Simulation summary

r2SCAN+rVV10 predicts that CsLa5Te8 (C2/m) has a density of 5.20 g/cm³, an energy above competing phases of 93 meV/atom and a cohesive energy of 4.75 eV/atom.
DFT-r2SCAN predicts that LiIrS2 (Pnma) has an energy of formation of -0.84 eV per atom.